* non-crystalline Hf₂₆.₅Sr₁₀.₃O₆₃.₂: r²SCAN+rVV10 (remark: a learned potential made the glass) density 7.87 g/cm³
* non-crystalline germanium-arsenic-selenium (16 at.% Ge, 17 at.% As and 67 at.% Se): r²SCAN+rVV10 (remark: a learned potential made the glass) density 4.25 g/cm³
* non-crystalline (Si₀.₇₉Zr₀.₂₁)O₂: r²SCAN+rVV10 (remark: a learned potential made the glass) density 2.739 g/cm³, Young's modulus 69.087 GPa, mean coordination of the cations 4.286, mean bond length 1.730 Å, formation energy -3.093 eV/atom
* non-crystalline tin-germanium-tellurium (5 at.% Sn, 36 at.% Ge and 59 at.% Te): r²SCAN+rVV10 (remark: a learned potential made the glass) density 5.54 g/cm³
* amorphous tungsten-palladium-cobalt (70 at.% W, 18 at.% Pd and 12 at.% Co): r²SCAN (remark: a learned potential made the glass) density 16.647 g/cm³, mean coordination 12.48, mean bond length 2.808 Å, formation energy 0.352 eV/atom
* non-crystalline Si₂₉.₂Ca₃.₁B₂.₄O₆₅.₂: r²SCAN+rVV10 (remark: a learned potential made the glass) density 2.329 g/cm³, Young's modulus 61.956 GPa, mean coordination of the cations 4.087, mean bond length 1.702 Å, formation energy -2.976 eV/atom
* non-crystalline In₂₀.₄Ga₁₃.₃Mg₅Zn₂.₉O₅₈.₄: r²SCAN+rVV10 (remark: a learned potential made the glass) density 6.00 g/cm³
* amorphous Si67La33 oxynitride with 55% N: r²SCAN+rVV10 (remark: a learned potential made the glass) density 4.34 g/cm³